bare W(110) versus amorphous SiO2 with 4.1 OH per nm², initial uptake of MoOCl4 after the inhibitor butanal (100 Pa; a full layer wherever it stays), precursor at 10 Pa
functional: transition-state theory on r2SCAN+rVV10 (no better than guessing on published processes)
remark: this method missed its lab check on sticking probabilities; first steps on ideal surfaces, not a film's selectivity; one patch of a glass that a learned potential made; the limits are for a further step that takes 1 s or no time; the slab has a lower form; this approach missed its lab check on selectivity; uptake on W(110) is rough
lower limit of log10 of the uptake rate on W(110) over that on SiO2 (400 °C): -2.4
lower limit of log10 of the uptake rate on W(110) over that on SiO2 (550 °C): -4.4
upper limit of log10 of the uptake rate on W(110) over that on SiO2 (400 °C): 1.8
upper limit of log10 of the uptake rate on W(110) over that on SiO2 (550 °C): 2.3